Computed values

[r²SCAN+rVV10] free-standing (100) slab of polar orthorhombic (Pca21) Hf0.5Zr0.5O2 with 7 cation layers, c-axis polarization, alternating hafnium and zirconium planes, uncovered surfaces (remark: not checked against measurements): spacing between cation layers 1 and 2 (counted from the polarization's positive face) = 2.652 Å, spacing between cation layers 2 and 3 (counted from the polarization's positive face) = 2.645 Å, spacing between cation layers 3 and 4 (counted from the polarization's positive face) = 2.637 Å, spacing between cation layers 4 and 5 (counted from the polarization's positive face) = 2.636 Å, spacing between cation layers 5 and 6 (counted from the polarization's positive face) = 2.647 Å, spacing between cation layers 6 and 7 (counted from the polarization's positive face) = 2.665 Å
[ωB97X-D3(BJ)] transition state of the gas-phase abstraction Rh(cod)Cp + OH → Rh(cyclo[CH2CH2CHCHCH2CHCHCH])Cp + H2O, doublet path; cod: 1,5-cyclooctadiene: C-H distance (breaking bond) = 1.34 Å, C-H Mayer bond order (breaking bond) = 0.54, O-H distance (forming bond) = 1.27 Å, O-H Mayer bond order (forming bond) = 0.43
[r²SCAN+rVV10] clean (001) surface of C54-type TiSi2, HfI4 adsorbed, lateral cell area: 1.57 nm² (remark: the slab has a lower form): shortest distance from the molecule's Hf to the surface's Si = 2.58 Å, shortest distance from the molecule's I to the surface's Ti = 2.85 Å, elongation of the molecule's most stretched Hf-I bond on adsorption = 15 %, net Bader charge of the adsorbed molecule = -0.77 e
[optB88-vdW on rev-vdW-DF2 geometries] bare (-111) surface of the monoclinic polymorph of HfO2, ordered monolayer of the amine C6H7N (R-NH2 → RNH2*, R = phenyl), 2.29 × 10¹⁴ molecules/cm², 1 per cell (remark: this kind of calculation missed its lab check; such changes were mostly too negative): change in work function on coating (the step in the vacuum level, with no band bending) = -1.24 eV
[hybrid DFT (HSE06)] hydrogen interstitial defect in a-Ga-Zn-O, Ga/Zn = 1/2, 156-atom supercell, sample 3, E_F at the CBM, referenced to ½H2 (remark: a learned potential made the glass; not checked against measurements): formation energy at the most stable site (charge +1) = -0.82 eV, formation energy at the most stable site (charge -1, counting only the hydride at -1) = 0.18 eV
[harmonic transition-state theory on rev-vdW-DF2] decomposition of surface-bound CH3N(C)CH2CN(CH2)CH3 to surface-bound CH3N(C)CH2CN(CH)CH3 and hydrogen adatom on Ni(111) (remark: this method missed its lab check on barriers): log10 of the forward rate constant in s⁻¹ (200 °C) = 8.9, log10 of the forward rate constant in s⁻¹ (300 °C) = 9.8, log10 of the forward rate constant in s⁻¹ (400 °C) = 10.4, log10 of the backward rate constant in s⁻¹ (300 °C, per site at unit coverages) = 7.5
[DD-PBE0 on HSE06 geometries] Si-I, Fe in an interstitial position (Fe_i), charge +1, spin 3/2, about C3v symmetry, nucleus: Si with 4 Si at 2.36 to 2.42 Å and 1 Fe at 2.70 Å, 2.7 Å from the atom with the most spin, mean of 3 alike (remark: the isotropic part lacks core polarization): isotropic ²⁹Si hyperfine coupling a = -5.70 MHz, axial ²⁹Si hyperfine coupling b (A∥ = a + 2b) = -1.38 MHz
[RPBE] the Si-terminated fluorite CoSi2(111) / 7 atomic planes of N-terminated rock-salt TaN(111) / Si-terminated fluorite CoSi2(111) junction, listed from the bottom up, matched at 9:13:9 surface cells, strained by up to 0.4%, each crystal's close-packed rows turned from the last one's by 14° then 14°, the two leads aligned (remark: the same calculation in r2SCAN missed its lab check; an idealized interface): work of adhesion (between the TaN and the upper CoSi2) = 0.32 J/m²